First-principles data

hybrid DFT (HSE06) gives HfZrTi₂N₄ (R3̄m) (remark: doubtful: it includes the strain energy of another functional's geometry) an energy of formation of -1.78 eV per atom. hybrid DFT (HSE06) gives Ga₃Al₂NP₄ (Cm) an energy of formation of -0.53 eV per atom.